Calculated properties

Crystal, Case, Functional, Remark, Adsorption energy before reaction (negative if bound) [eV], Reaction energy (from the separated reactants to the separated products) [eV], "Reaction energy (from the separated reactants to the adsorbed products, before desorption) [eV]", Desorption energy of the gaseous product [eV]
4H-SiC(000-1) with bilayer-height steps and H termination away from the reaction site, "reaction H2(g) + Cl* → H* + HCl(g) (exchange with a surface group; the two bonds swap partners) at a surface Si atom at a step's edge, next to an H-covered Si atom, in-plane cell area 2.62 nm²", ωB97M-V//r²SCAN+rVV10, not checked against measurements, -0.06, 1.00, 0.76, 0.24
Si(001)-(2×1)-H surface, "reaction SiH3(g) + H* → SiH4(g) (abstraction by a radical) at a surface Ge atom next to Ge, 2.36 nm² supercell", HSE06-D3(BJ)//r²SCAN+rVV10 with a ωB97M-V cluster correction, not checked against measurements, -0.30, -0.92, -1.21, 0.29